DFT results

Within DFT (r2SCAN), K2Hg3Sb (space group P-6m2) is found to have a density of 6.76 g/cm³, an energy above competing phases of 57 meV/atom, a cohesive energy of 1.27 eV/atom and a states at Fermi level of 0.35 per eV per atom.